At the optB88-vdW//rev-vdW-DF2 level, the reaction cyclo[C(CHC)CHCHCHCH]* → CHCHCHC(CH)CHC* on Ru(0001) precovered with 3.9 O per nm² (1.02 nm² cell) (remark: not checked against measurements; the layer rearranges into a higher form than its reference, and a lower one may exist) shows a ΔE_rxn (species adsorbed separately) of 0.70 eV.

At the optB88-vdW//rev-vdW-DF2 level, splitting of CH3CH2C(O)CCHCCHCH* into co-products CH3CH2C(O)CCHC* and C2H2* on the (110) face of molybdenum (remark: not checked against measurements) shows a ΔE_rxn (species adsorbed separately) of -0.58 eV.